[rev-vdW-DF2//PBE0-D3(BJ)] gas-phase reaction IrO2 → IrO + O (remark: not checked against measurements; spin-orbit coupling is treated only roughly): reaction enthalpy at 298 K = 615.8 kJ/mol
[ωB97M-V//ωB97X-D3(BJ)] gas-phase conversion of Ti(CH3)Cl3 to TiCl4 via protonolysis by HCl with release of CH4 (remark: this method missed its lab check on transition metals' reaction enthalpies): enthalpy of reaction at 298 K = -147.7 kJ/mol, ΔrG(100 °C, 1 bar) = -139.2 kJ/mol, ΔrG(200 °C, 1 bar) = -136.5 kJ/mol, ΔrG(300 °C, 1 bar) = -133.5 kJ/mol, ΔrG(400 °C, 1 bar) = -130.3 kJ/mol
[r2SCAN+rVV10//PBE0-D3(BJ)] gas-phase reaction CHICO → CHI + CO (remark: not checked against measurements; a ground state's spin is unsure): reaction enthalpy at 298 K = 298.7 kJ/mol
[r2SCAN-D4//PBE0-D3(BJ)] the gas-phase reaction IrI3 + NH3 → IrI2(NH2) + HI (remark: not checked against measurements; a ground state's spin is unsure): reaction enthalpy at 298 K = 57.7 kJ/mol